First-principles data

* BeZn3Te4 in P3m1, no. 156, Al replacing Be, 1-in-4 replacement: DFT-PBEsol (remark: doubtful: the moment doesn't fit the electron count, so bands are partly filled on this k-mesh) total magnetization of the cell 0.666 μB, maximum local spin moment 0.077 μB